With r2SCAN0, we obtain for triclinic Ca7MnO16 in P1 a largest atomic moment of 4.34 μB, a magnetisation of 0.00 T and a lead of parallel spins over the best other order of -3 meV per magnetic atom. Calculations on a Zn interstitial defect (Zn_i) in monoclinic Ni5B2 in C2/c with r²SCAN (remark: with one B atom pushed out of its site, with the framework broken) yield a binding energy of one added Zn atom of -2.12 eV.